Calculated properties

the aqueous cleavage of the Si-Br bond of SiH3-Br by F⁻, 3 further explicit waters, etchant at 1 mol/L, associative path / ωB97M-V/SMD//B3LYP-D4 (remark: this method missed its lab check; no saddle was found, so a constrained structure stands in for it) / TS2 electronic energy (Si-Br bond breaks, vs. free reactants): -95.8 kJ/mol
aqueous cleavage of the Si-Ge bond of SiH-Ge at a corner of a ten-atom cage cut from silicon and capped with H, as on a (111) face, with Si elsewhere (a cluster model of SiGe) by HF2⁻, 3 extra explicit H2O, [etchant] = 1 M, associative pathway / ωB97M-V/SMD//B3LYP-D4 (remark: this method missed its lab check; no saddle was found, so a constrained structure stands in for it) / TS2 electronic energy (Si-Ge bond breaks, vs. free reactants): 32.7 kJ/mol
Si(SiH3)3-Br + HF2⁻ (Si-Br cleavage in water, cluster model of halogen-etched Si), 6 extra explicit H2O, [etchant] = 1 M, associative pathway / ωB97M-V/SMD//B3LYP-D4 (remark: this method missed its lab check; no saddle was found, so a constrained structure stands in for it) / TS2 electronic energy (Si-Br bond breaks, vs. free reactants): -69.8 kJ/mol
HF-induced splitting of SiH2(GeH3)-OH (SiGe model cluster) at its Si–O bond with H3O⁺ as co-reactant under aqueous conditions, with 3 extra water molecules treated explicitly, 1 mol L⁻¹ preassembled etchant, via an associative pathway / ωB97M-V/SMD//B3LYP-D4 (remark: this method missed its lab check; no saddle was found, so a constrained structure stands in for it) / TS2 electronic energy (Si-O bond breaks, vs. free reactants): -49.5 kJ/mol